Simulation summary

Calculations on CaNa₂H₄ [Cmmm] with derived from G0W0 with the Bethe-Salpeter equation (from r2SCAN) yield a theoretical distance of the optical gap E_opt from 3.1 eV of 0.12 eV.
Calculations on TiNBr [Pca2₁] with derived from G0W0 with the Bethe-Salpeter equation (from r2SCAN) yield a theoretical distance of the optical gap E_opt from 3.1 eV of 0.09 eV.
With derived from G0W0 with the Bethe-Salpeter equation (from r2SCAN), we obtain for CsPH₂ [Amm2] a theoretical distance of the optical gap E_opt from 3.1 eV of 0.09 eV.
Calculations on rock-salt SrSe [Fm-3m] with derived from G0W0 with the Bethe-Salpeter equation (from r2SCAN) yield a theoretical distance of the optical gap E_opt from 3.1 eV of 0.66 eV.
With derived from G0W0 with the Bethe-Salpeter equation (from r2SCAN), we obtain for LiRb₅O₂S [P4/mmm] a theoretical distance of the optical gap E_opt from 3.1 eV of 1.21 eV.
Calculations on half-Heusler ZnLiN with derived from G0W0 with the Wannier-Mott model (from r2SCAN) yield a theoretical distance of the optical gap E_opt from 3.1 eV of 1.15 eV.